Computed values

CuLa₂Pt (001) in Pmc2₁, outermost layer La, subsurface Pt / r²SCAN / WF: 2.28 eV
BaGeS₄Si in P2₁/m, F replacing S, 4f site at (0.29, 0.5, 0.59), at the chemical potential limit giving the lowest defect formation energy / r2SCAN+rVV10 with HSE06 band edges / energy of defect formation with the Fermi level at the gap centre: 1.01 eV
silica in C222₁ / r²SCAN / convex hull distance ΔE_hull: 9 meV atom⁻¹ / cohesive energy (E_coh): 6.46 eV/atom / mass density: 2.23 g/cc [experimental value: density 2.26 g/cm³ (α-tridymite); SiO2 (phase not stated): cohesive energy 1864.9 kJ/mol (298 K)]
BiMgSbSr₂ in Cmc2₁, missing Bi atom / r2SCAN+rVV10 with HSE06 band edges / ZPL energy for hole capture by the 0 charge state: 0.98 eV / reorganisation energy λ for hole capture by a centre of charge 0: 0.23 eV / mean phonon energy ħω for hole capture at q = 0: 19 meV / lower bound on the Huang–Rhys factor S for hole capture in charge state 0: 11.7 / classical activation energy for non-radiative capture of a hole by the defect with charge 0: 0.62 eV / luminescence band maximum for radiative capture of a hole by the defect with charge 0: 0.75 eV
tetragonal tungsten disilicide in I4/mmm, single molybdenum impurity atom / r²SCAN (remark: it replaces W) / enthalpy of solution at saturation: 0.00 eV / change in volume on solute incorporation: 0.0 Å³ per solute atom
Mg2GaVN4 in Pmn21, (010) surface, ending in Mg2N2 over GaVN, from the bulk band edges / HSE06 / ionization energy: 5.34 eV
stannite BeCu₂S₄Sn (103), outermost layer half a plane of Cu, subsurface S, from the bulk band edges / r²SCAN / electron affinity (EA): 5.05 eV
calcium magnesium silicide in Pnma, missing Ca atom / r2SCAN with HSE06 band edges / trap level E_t − E_v (-1/0): 0.01 eV / trap depth E_c − E_t (-1/0): 0.29 eV / trap level E_t − E_v (-2/-1): 0.03 eV / trap depth E_c − E_t (-2/-1): 0.27 eV